Ga2Ni2Ca [P4/nmm, No. 129], (100) surface plane, 6.2 Å thick film | WC | work function 3.60 eV
LaZn2GaAl [Imm2], (100) surface, 10.5 Å film | r2SCAN+SOC | work function 3.88 eV
B19 RhMo, (100) surface plane, 8.8 Å thick film | HSE03 | work function 4.56 eV
Cu2LaMg, (10-10) thin film, around 8 angstroms thick, outermost copper swapped out for cobalt | LDA (remark: doubtful) | work function 3.24 eV
Sc4GaC2Bi [P-6m2, No. 187], (11-20) surface plane, 8.4 Å thick film | BEEF-vdW | work function 3.18 eV
Au2PdMg4, (0001) thin film, ca. 15 Å thick, in the ordered crystal's own setting, outermost Mg sites occupied by Al | rMS-RPBEl | work function 4.32 eV
VMoTe4 [Cm, No. 8], nanosheet, 2-layer slab | r2SCAN (remark: doubtful) | work function 4.91 eV
ZnZr2N [R-3m, No. 166], (11-20) surface plane, 9.8 Å thick film | HSE06 | work function 3.19 eV
AgPdSr2, (110) thin film, around 13 angstroms thick, outermost silver swapped out for gold | LDA | work function 1.94 eV
InMgBa4 [P4/mmm, No. 123], (110) surface plane, 9.0 Å thick film | r2SCAN+SOC | work function 2.56 eV
Y3AsS2 [Immm], (100) surface, 3.9 Å film | PBEsol | work function 2.84 eV
Ag2Pt, (10-11) thin film, around 11 Å thick, {511} surface in the parent cubic setting, substitutional Au on the outermost Ag sites | r2SCAN | work function 5.13 eV
D022 Ni3Ta [I4/mmm, No. 139], (100) surface plane, 5.4 Å thick film | r2SCAN | work function 4.55 eV
Y3Cu2Al [P4/mmm], (110) surface, 4.9 Å film | LDA | work function 3.39 eV
PdSc2Si2 [P4/mbm, No. 127], (100) surface plane, 9.5 Å thick film | LDA | work function 3.85 eV
Ta6WMo [I4/mmm], (100) surface, 4.6 Å film | HSE06 | work function 4.72 eV
AuPdCa2, (110) thin film, around 10 angstroms thick, outermost calcium swapped out for scandium | PBEsol | work function 3.55 eV
Pt2ZrSr [P4/mmm, No. 123], (110) surface plane, 12.0 Å thick film | rMS-RPBEl | work function 2.74 eV
ZnSc3N [Cmcm, No. 63], (110) surface plane, 6.3 Å thick film | r2SCAN | work function 2.79 eV
PtMnGe [P-6m2, No. 187], (11-20) surface plane, 10.6 Å thick film | PBEsol | work function 4.74 eV
TaNb9 [P4/mmm], (110) surface, 4.6 Å film | r2SCAN | work function 4.46 eV
Al3Au2RhHf3 [P-62m, No. 189], (10-10) surface plane, 17.3 Å thick film | MS-B86bl | work function 3.52 eV
Fe5Pt3PdNi [P4mm], (110) surface, 7.5 Å film | r2SCAN | work function 4.74 eV
AlAuNiZr [P-3m1, No. 164], (10-10) surface plane, 7.4 Å thick film | HSE06 | work function 3.89 eV